Simulation summary

At the r²SCAN level, the recoil ejection of HfCl from the surface of HCl-modified hydroxylated m-HfO₂(1̄11) (2.3 terminal + 2.3 bridging OH/nm², plus 0.8 HCl/nm²) (kick along the outward normal to the group HfCl as a whole, which has 6 Hf-O bonds to the surface and whose Hf lies 2.41 Å below the highest atom, 1.31 nm² cell at 0 K) (remark: not checked against measurements) shows a rigid separation energy of neutral HfCl from the surface (no atoms relaxed) of 21.45 eV.
At the r²SCAN+rVV10 on r²SCAN geometries level, the recoil ejection of Al from the surface of clean Al(110) surface after addition of 6.7 O/nm² (kick along the outward normal to the Al atom, which has 7 Al-Al and 4 Al-O bonds to the surface and lies 1.75 Å below the highest atom, 0.90 nm² cell at 0 K) (remark: the same calculation in r2SCAN missed its lab check on differences between elements' cohesive energies) shows a neutral Al removal energy at frozen geometry of 9.20 eV.
According to RPBE on r²SCAN geometries, the recoil ejection of Ga from the surface of GaAs(100)-(2×2), ending in As-S pairs (kick along the outward normal to the Ga atom, which has 3 Ga-As and 1 Ga-S bonds to the surface and lies 1.50 Å below the highest atom, 1.28 nm² cell at 0 K) (remark: not checked against measurements) has a neutral Ga removal energy at frozen geometry of 5.38 eV.
According to r²SCAN+rVV10 on r²SCAN geometries, the recoil ejection of Zn from the surface of hydroxylated wurtzite ZnO(0001), with 5.6 bridging OH per nm² (kick along the outward normal to the Zn atom, which has 4 Zn-O bonds to the surface and lies 2.37 Å below the highest atom, 1.08 nm² cell at 0 K) (remark: not checked against measurements) has a neutral Zn removal energy at frozen geometry of 7.97 eV.
At the r²SCAN+rVV10 on r²SCAN geometries level, the recoil ejection of NH3 from the surface of initially clean TiN(100) with 22.4 H atoms added per nm² (kick along the outward normal to the group NH3 as a whole, which has 1 N-Ti bond to the surface and whose N lies 0.64 Å below the highest atom, 0.71 nm² cell at 0 K) (remark: not checked against measurements) shows a rigid separation energy of neutral NH₃ from the surface (no atoms relaxed) of 1.32 eV.
At the HSE06 on r²SCAN geometries level, the recoil ejection of Cl from the surface of initially bare α-Al2O3(0001), then modified (added HCl: 0.7 per nm²) (kick along the outward normal to the Cl atom, which has 1 Cl-Al bond to the surface and is outermost, 1.37 nm² cell at 0 K) (remark: not checked against measurements) shows a neutral Cl removal energy at frozen geometry of 5.52 eV.
According to PBEsol on r²SCAN geometries, the recoil ejection of F from the surface of AlN(0001) with θ(F) = 3/4 ML, 1 ML being one per top Al (kick along the outward normal to the F atom, which has 2 F-Al bonds to the surface and lies 0.49 Å below the highest atom, 1.00 nm² cell at 0 K) (remark: not checked against measurements) has a neutral F removal energy at frozen geometry of 7.33 eV.
At the r²SCAN+rVV10 on r²SCAN geometries level, the recoil ejection of Si from the surface of bare 4H-SiC(11-20) (kick along the outward normal to the Si atom, which has 3 Si-C bonds to the surface and lies 0.23 Å below the highest atom, 1.07 nm² cell at 0 K) (remark: not checked against measurements) shows a neutral Si removal energy at frozen geometry of 11.14 eV.